Sr(OH)I (Pnma) by r2SCAN meta-GGA -> electron density-of-states effective mass 0.32 m_0, hole density-of-states effective mass 2.95 m_0, minimum interband spacing to the next-higher band over near-edge electron states 0.36 eV, lightest principal electron mass 0.28 m_0, effective electron mass mn* in the direction of largest mass 0.37 m_0, energy of the lowest opposite-spin conduction state above the conduction band minimum 0.00 eV
β-GaAlO3 by a calculation of effective masses (r2SCAN on HSE06's structure, without spin-orbit coupling) -> electron density-of-states effective mass 0.35 m_0, hole density-of-states effective mass 4.79 m_0, average hole effective mass 3.53 m_0, minimum interband spacing to the next-higher band over near-edge electron states 2.22 eV, lightest principal electron mass 0.32 m_0, effective electron mass mn* in the direction of largest mass 0.38 m_0
Y4Zr3O12 (P-1) by a calculation of effective masses (r2SCAN on HSE06's structure, without spin-orbit coupling) -> electron density-of-states effective mass 2.03 m_0, hole density-of-states effective mass 5.89 m_0, average hole effective mass 3.46 m_0, minimum interband spacing to the next-higher band over near-edge electron states 0.40 eV, lightest principal electron mass 1.22 m_0, effective electron mass mn* in the direction of largest mass 5.85 m_0
InSbTe3 (R3m) by r2SCAN+rVV10 -> electron density-of-states effective mass 0.79 m_0, hole density-of-states effective mass 1.28 m_0, minimum interband spacing to the next-higher band over near-edge electron states 1.75 eV, lightest principal electron mass 0.19 m_0, effective electron mass mn* in the direction of largest mass 0.22 m_0, energy of the lowest opposite-spin conduction state above the conduction band minimum 0.00 eV
B3 magnesium selenide by a calculation of effective masses (r2SCAN on HSE06's structure, without spin-orbit coupling) -> electron density-of-states effective mass 0.22 m_0, hole density-of-states effective mass 4.95 m_0, average hole effective mass 1.32 m_0, minimum interband spacing to the next-higher band over near-edge electron states 4.30 eV, lightest principal electron mass 0.22 m_0, effective electron mass mn* in the direction of largest mass 0.22 m_0
ordered Zr0.5Ti0.5S3 (Pm) by r2SCAN+rVV10 -> electron density-of-states effective mass 1.46 m_0, hole density-of-states effective mass 1.74 m_0, minimum interband spacing to the next-higher band over near-edge electron states 0.46 eV, lightest principal electron mass 0.44 m_0, effective electron mass mn* in the direction of largest mass 5.76 m_0, energy of the lowest opposite-spin conduction state above the conduction band minimum 0.00 eV
ordered CdSe0.875S0.125 (F-43m) by a calculation of effective masses (r2SCAN on HSE06's structure, without spin-orbit coupling) -> electron density-of-states effective mass 0.10 m_0, hole density-of-states effective mass 2.17 m_0, average hole effective mass 0.79 m_0, minimum interband spacing to the next-higher band over near-edge electron states 1.66 eV, lightest principal electron mass 0.11 m_0, effective electron mass mn* in the direction of largest mass 0.11 m_0
HfSn2O4 (P42/mbc) by r2SCAN+rVV10 -> electron density-of-states effective mass 0.58 m_0, hole density-of-states effective mass 4.63 m_0, minimum interband spacing to the next-higher band over near-edge electron states 0.64 eV, lightest principal electron mass 0.24 m_0, effective electron mass mn* in the direction of largest mass 0.94 m_0, energy of the lowest opposite-spin conduction state above the conduction band minimum 0.00 eV